crystal & space group & functional & result \\
\hline
Mg2Sc2Ag3Zn & P-4m2 & HSE & single-crystal elastic constant C33 96.79 GPa; single-crystal elastic constant C44 51.61 GPa; Poisson's ratio (Voigt–Reuss–Hill average) 0.307 \\
Sc3Ru2Co & P4/mmm & GGA-PBEsol & single-crystal elastic constant C33 255.5 GPa; single-crystal elastic constant C44 52.05 GPa; Poisson's ratio (Voigt–Reuss–Hill average) 0.312; aggregate compressional wave velocity V_P 5.713 km s⁻¹; transverse acoustic velocity v_T in polycrystalline form 2.988 km s⁻¹; elastic-constant Debye temperature T_D 399.7 K \\
ZnIr4Nb3 & P4/mmm & GGA-PBEsol & single-crystal elastic constant C33 364.0 GPa; single-crystal elastic constant C44 141.0 GPa; Poisson's ratio (Voigt–Reuss–Hill average) 0.324; aggregate compressional wave velocity V_P 5.129 km s⁻¹; transverse acoustic velocity v_T in polycrystalline form 2.619 km s⁻¹; elastic-constant Debye temperature T_D 353.7 K \\
Ni3PdSc4 & R-3m & GGA-PBEsol & single-crystal elastic constant C33 187.0 GPa; single-crystal elastic constant C44 44.78 GPa; Poisson's ratio (Voigt–Reuss–Hill average) 0.329; aggregate compressional wave velocity V_P 5.485 km s⁻¹; transverse acoustic velocity v_T in polycrystalline form 2.768 km s⁻¹; elastic-constant Debye temperature T_D 368.2 K \\
GaRuMg2 & P63/mmc & GGA-PBEsol & single-crystal elastic constant C33 111.2 GPa; single-crystal elastic constant C44 41.79 GPa; Poisson's ratio (Voigt–Reuss–Hill average) 0.318; aggregate compressional wave velocity V_P 5.213 km s⁻¹; transverse acoustic velocity v_T in polycrystalline form 2.696 km s⁻¹; elastic-constant Debye temperature T_D 347.3 K \\
Cu5Ta & P4/mmm & GGA-PBEsol & single-crystal elastic constant C33 189.9 GPa; single-crystal elastic constant C44 113.6 GPa; Poisson's ratio (Voigt–Reuss–Hill average) 0.358; aggregate compressional wave velocity V_P 4.706 km s⁻¹; transverse acoustic velocity v_T in polycrystalline form 2.212 km s⁻¹; elastic-constant Debye temperature T_D 320.0 K \\
In2SrBaI6 & R3 & GGA-PBEsol & single-crystal elastic constant C33 13.89 GPa; single-crystal elastic constant C44 4.12 GPa; highest phonon frequency at q = 0 for the cell used in the calculation 116.8 1/cm; Poisson's ratio (Voigt–Reuss–Hill average) 0.412; aggregate compressional wave velocity V_P 2.037 km s⁻¹; transverse acoustic velocity v_T in polycrystalline form 0.787 km s⁻¹ \\
CuCoHf2Ge2 & P3m1 & GGA-PBEsol & single-crystal elastic constant C33 235.9 GPa; single-crystal elastic constant C44 104.7 GPa; Poisson's ratio (Voigt–Reuss–Hill average) 0.261; aggregate compressional wave velocity V_P 4.992 km s⁻¹; transverse acoustic velocity v_T in polycrystalline form 2.840 km s⁻¹; elastic-constant Debye temperature T_D 378.3 K \\
infinite-layer CuBaO2 & - & GGA-PBEsol & single-crystal elastic constant C33 174.6 GPa; single-crystal elastic constant C44 54.37 GPa; Poisson's ratio (Voigt–Reuss–Hill average) 0.271; aggregate compressional wave velocity V_P 5.435 km s⁻¹; transverse acoustic velocity v_T in polycrystalline form 3.046 km s⁻¹; elastic-constant Debye temperature T_D 412.0 K \\
SnCa3 & P63/mmc & GGA-PBEsol & single-crystal elastic constant C33 72.10 GPa; single-crystal elastic constant C44 24.88 GPa; Poisson's ratio (Voigt–Reuss–Hill average) 0.216; aggregate compressional wave velocity V_P 4.348 km s⁻¹; transverse acoustic velocity v_T in polycrystalline form 2.617 km s⁻¹; elastic-constant Debye temperature T_D 277.0 K \\
SnPdY & P-62m & HSE12s & single-crystal elastic constant C33 125.7 GPa; single-crystal elastic constant C44 61.29 GPa; Poisson's ratio (Voigt–Reuss–Hill average) 0.299 \\
AgK2Fr3Sb2 & R-3m & r²SCAN & single-crystal elastic constant C33 36.93 GPa; single-crystal elastic constant C44 6.05 GPa; Poisson's ratio (Voigt–Reuss–Hill average) 0.271; aggregate compressional wave velocity V_P 2.247 km s⁻¹; transverse acoustic velocity v_T in polycrystalline form 1.259 km s⁻¹; elastic-constant Debye temperature T_D 118.8 K \\
AlHf2Ge4 & P-4m2 & HISS & single-crystal elastic constant C33 143.1 GPa; single-crystal elastic constant C44 80.56 GPa; Poisson's ratio (Voigt–Reuss–Hill average) 0.262 \\
Au3Rh2Y3 & P-62m & GGA-PBEsol & single-crystal elastic constant C33 137.9 GPa; single-crystal elastic constant C44 46.02 GPa; Poisson's ratio (Voigt–Reuss–Hill average) 0.347; aggregate compressional wave velocity V_P 3.908 km s⁻¹; transverse acoustic velocity v_T in polycrystalline form 1.891 km s⁻¹; elastic-constant Debye temperature T_D 232.8 K \\
NiCoCaSi2 & I-4m2 & GGA-PBEsol & single-crystal elastic constant C33 190.2 GPa; single-crystal elastic constant C44 86.33 GPa; Poisson's ratio (Voigt–Reuss–Hill average) 0.271; aggregate compressional wave velocity V_P 6.488 km s⁻¹; transverse acoustic velocity v_T in polycrystalline form 3.639 km s⁻¹; elastic-constant Debye temperature T_D 492.8 K \\
Sc4Y & I4/m & GGA-PBEsol & single-crystal elastic constant C33 69.33 GPa; single-crystal elastic constant C44 36.66 GPa; Poisson's ratio (Voigt–Reuss–Hill average) 0.293; aggregate compressional wave velocity V_P 4.831 km s⁻¹; transverse acoustic velocity v_T in polycrystalline form 2.612 km s⁻¹; elastic-constant Debye temperature T_D 297.1 K \\